Computed values

compound	system	functional	cell volume per cation [Å^3]
magnesium and tin co-doped AlN, rocksalt phase, at 12.5% and 12.5% of the cation sites, respectively	stress-free, one quasi-random Al36Mg6Sn6N48 cell	r²SCAN+rVV10	17.88